With r²SCAN, we obtain for Cs2Rb4Au2O (space group No. 139) an electrons per atom (filled shells, Cs 5p) of 5.9, a band centre from the Fermi level (filled shells, Cs 5p) of -10.67 eV, an electrons per atom (filled shells, Rb 4p) of 5.9, a band centre from the Fermi level (filled shells, Rb 4p) of -13.32 eV, an electrons per atom (filled shells, Au 5d) of 9.9 and a band centre from the Fermi level (filled shells, Au 5d) of -3.98 eV. Calculations on Ag3O2(SeO4) (space group No. 36) with r²SCAN (remark: elastically unstable) yield a density of 5.87 g/cm³. Calculations on Y2RuIrIn (space group No. 44) with r²SCAN yield a bulk modulus of 115 GPa. Calculations on uranyl chloride (UO2Cl2) (space group No. 62) with r²SCAN yield a r2SCAN gap without the coupling of 2.13 eV.